{"compound": "Y(SH)2Cl", "space_group": "P21/m", "method": "r2SCAN+rVV10 shifted to the HSE06 gap", "long-wavelength refractive index": 2.04, "electronic dielectric constant": 4.17, "RI at 589 nm": 2.10, "long-wavelength birefringence": 0.042, "birefringence (λ = 589 nm)": 0.056, "Abbe no.": 24}
{"compound": "NaSrCoH6", "space_group": "F-43m, #216", "method": "r2SCAN shifted to the HSE06 gap", "long-wavelength refractive index": 1.81, "electronic dielectric constant": 3.26, "RI at 589 nm": 1.84, "Abbe no.": 34, "direct absorption onset at α = 1 μm⁻¹ [eV]": 4.70, "calculated optical absorption onset relative to Eg [eV]": 0.23}
{"compound": "Rb2YbCdAs2", "space_group": "P-4m2, #115", "method": "r2SCAN+rVV10 shifted to the HSE06 gap", "long-wavelength refractive index": 2.80, "electronic dielectric constant": 7.85, "RI at 589 nm": 2.48, "long-wavelength birefringence": 0.201, "birefringence (λ = 589 nm)": 0.065, "direct absorption onset at α = 1 μm⁻¹ [eV]": 1.03}
{"compound": "MgCrCl4", "space_group": "C2/c, #15", "method": "r2SCAN+U+rVV10 shifted to the HSE06 gap", "long-wavelength refractive index": 1.75, "electronic dielectric constant": 3.07, "RI at 589 nm": 1.78, "long-wavelength birefringence": 0.058, "birefringence (λ = 589 nm)": 0.068, "Abbe no.": 36}
{"compound": "Na2PdH4", "space_group": "I4/mmm, #139", "method": "r2SCAN shifted to the HSE06 gap", "long-wavelength refractive index": 1.86, "electronic dielectric constant": 3.46, "RI at 589 nm": 1.94, "long-wavelength birefringence": 0.036, "birefringence (λ = 589 nm)": 0.005, "Abbe no.": 15}
{"compound": "Ba2NpTiS6", "space_group": "Fm-3m, #225", "method": "r2SCAN+rVV10 shifted to the HSE06 gap", "long-wavelength refractive index": 3.06, "electronic dielectric constant": 9.34, "RI at 589 nm": 3.06, "direct absorption onset at α = 1 μm⁻¹ [eV]": 1.18, "calculated optical absorption onset relative to Eg [eV]": 0.06, "direct absorption onset at α = 10 μm⁻¹ [eV]": 1.43}
{"compound": "SrGa2P2", "space_group": "P2_1/c, #14", "method": "r2SCAN shifted to the HSE06 gap", "long-wavelength refractive index": 3.20, "electronic dielectric constant": 10.3, "RI at 589 nm": 3.93, "long-wavelength birefringence": 0.225, "birefringence (λ = 589 nm)": 0.611, "direct absorption onset at α = 1 μm⁻¹ [eV]": 2.04}
{"compound": "CsRuP2O7", "space_group": "C2, #5", "method": "r2SCAN shifted to the HSE06 gap", "long-wavelength refractive index": 1.65, "electronic dielectric constant": 2.72, "RI at 589 nm": 1.69, "long-wavelength birefringence": 0.127, "birefringence (λ = 589 nm)": 0.168, "direct absorption onset at α = 1 μm⁻¹ [eV]": 2.56}
{"compound": "Cm4Zr3TiO14", "space_group": "R-3m, #166", "method": "r2SCAN shifted to the HSE06 gap", "long-wavelength refractive index": 2.11, "electronic dielectric constant": 4.47, "RI at 589 nm": 2.16, "long-wavelength birefringence": 0.019, "birefringence (λ = 589 nm)": 0.020, "Abbe no.": 34}
{"compound": "K2ZrO3", "space_group": "Pnma, #62", "method": "r2SCAN shifted to the HSE06 gap", "long-wavelength refractive index": 1.74, "electronic dielectric constant": 3.03, "RI at 589 nm": 1.77, "long-wavelength birefringence": 0.062, "birefringence (λ = 589 nm)": 0.065, "Abbe no.": 41}
{"compound": "Ba2NBr", "space_group": "R3m, #160", "method": "r2SCAN+rVV10 shifted to the HSE06 gap", "long-wavelength refractive index": 2.25, "electronic dielectric constant": 5.06, "RI at 589 nm": 2.44, "long-wavelength birefringence": 0.018, "birefringence (λ = 589 nm)": 0.005, "direct absorption onset at α = 1 μm⁻¹ [eV]": 2.44}
{"compound": "In3PO4", "space_group": "P6_3, #173", "method": "r2SCAN shifted to the HSE06 gap", "long-wavelength refractive index": 2.58, "electronic dielectric constant": 6.67, "RI at 589 nm": 3.38, "long-wavelength birefringence": 0.434, "birefringence (λ = 589 nm)": 1.479, "direct absorption onset at α = 1 μm⁻¹ [eV]": 2.21}
{"compound": "CsLiZnTe2", "space_group": "I-4m2, #119", "method": "r2SCAN shifted to the HSE06 gap + SOC", "long-wavelength refractive index": 2.38, "electronic dielectric constant": 5.69, "RI at 589 nm": 2.60, "long-wavelength birefringence": 0.055, "birefringence (λ = 589 nm)": 0.092, "direct absorption onset at α = 1 μm⁻¹ [eV]": 2.33}
{"compound": "PuICl6", "space_group": "C2/m", "method": "r2SCAN+rVV10 shifted to the HSE06 gap", "long-wavelength refractive index": 2.23, "electronic dielectric constant": 4.97, "RI at 589 nm": 2.38, "long-wavelength birefringence": 0.184, "birefringence (λ = 589 nm)": 0.755, "direct absorption onset at α = 1 μm⁻¹ [eV]": 0.88}
{"compound": "ZnPtF6", "space_group": "P-31c, #163", "method": "r2SCAN shifted to the HSE06 gap", "long-wavelength refractive index": 1.73, "electronic dielectric constant": 2.98, "RI at 589 nm": 1.76, "long-wavelength birefringence": 0.021, "birefringence (λ = 589 nm)": 0.024, "Abbe no.": 34}
{"compound": "RbLaCdSe3", "space_group": "Cmcm", "method": "r2SCAN+rVV10 shifted to the HSE06 gap", "long-wavelength refractive index": 2.30, "electronic dielectric constant": 5.28, "RI at 589 nm": 2.44, "long-wavelength birefringence": 0.106, "birefringence (λ = 589 nm)": 0.130, "Abbe no.": 11}
{"compound": "zeolite SSZ-24 (SiO2)", "method": "r2SCAN shifted to the HSE06 gap", "long-wavelength refractive index": 1.36, "electronic dielectric constant": 1.84, "RI at 589 nm": 1.36, "long-wavelength birefringence": 0.001, "birefringence (λ = 589 nm)": 0.001, "Abbe no.": 87, "measured": "SiO2 (amorphous): refractive index = 1.46 (infrared); SiO2 (phase not stated): electronic permittivity = 2.3 (from n squared); SiO2 (quartz, P3121): size of the birefringence = 0.009 (approximate value)"}
{"compound": "K2Hg3Te2", "space_group": "C2/m, #12", "method": "r2SCAN shifted to the HSE06 gap + SOC", "long-wavelength refractive index": 3.56, "electronic dielectric constant": 12.7, "RI at 589 nm": 3.82, "long-wavelength birefringence": 0.232, "birefringence (λ = 589 nm)": 1.607, "direct absorption onset at α = 1 μm⁻¹ [eV]": 0.58}
{"compound": "NiPNO5", "space_group": "Pmn2_1, #31", "method": "r2SCAN+U+rVV10 shifted to the HSE06 gap", "long-wavelength refractive index": 1.77, "electronic dielectric constant": 3.14, "RI at 589 nm": 1.86, "long-wavelength birefringence": 0.266, "birefringence (λ = 589 nm)": 0.324, "Abbe no.": 7.4}
{"compound": "Ca2MnO3", "space_group": "Immm, #71", "method": "r2SCAN+U shifted to the HSE06 gap", "long-wavelength refractive index": 1.91, "electronic dielectric constant": 3.64, "RI at 589 nm": 1.94, "long-wavelength birefringence": 0.017, "birefringence (λ = 589 nm)": 0.020, "Abbe no.": 36}
{"compound": "CoMoO3(SeO3)·H2O", "space_group": "P-1, #2", "method": "r2SCAN+U shifted to the HSE06 gap", "long-wavelength refractive index": 2.08, "electronic dielectric constant": 4.31, "RI at 589 nm": 2.16, "long-wavelength birefringence": 0.232, "birefringence (λ = 589 nm)": 0.264, "Abbe no.": 16}
{"compound": "Cs2HgTiS4", "space_group": "Fddd", "method": "r2SCAN+rVV10 shifted to the HSE06 gap", "long-wavelength refractive index": 2.10, "electronic dielectric constant": 4.43, "RI at 589 nm": 2.21, "long-wavelength birefringence": 0.120, "birefringence (λ = 589 nm)": 0.136, "Abbe no.": 14}
{"compound": "KBa4B3N6", "space_group": "Im-3m, #229", "method": "r2SCAN shifted to the HSE06 gap", "long-wavelength refractive index": 2.00, "electronic dielectric constant": 4.02, "RI at 589 nm": 2.07, "Abbe no.": 20, "direct absorption onset at α = 1 μm⁻¹ [eV]": 3.67, "calculated optical absorption onset relative to Eg [eV]": 0.59}
{"compound": "ordered Mg0.5Zn0.5O", "space_group": "P3m1, #156", "method": "r2SCAN shifted to the HSE06 gap", "long-wavelength refractive index": 1.84, "electronic dielectric constant": 3.39, "RI at 589 nm": 1.88, "long-wavelength birefringence": 0.050, "birefringence (λ = 589 nm)": 0.055, "Abbe no.": 26}